DFT (PBEsol) run on Cu2InGaO4 [P-3m1] finished: formation energy per atom = -1.2 eV atom⁻¹
DFT (PBEsol) run on MgZn5O6 [R3], -1.5% biaxial strain in the (10-10) plane finished: mh* (harmonic average over directions) = 0.585 m₀, elastic strain energy = 3.017 meV/atom, average of the two in-plane principal stresses (tension taken as positive) = -2.515 GPa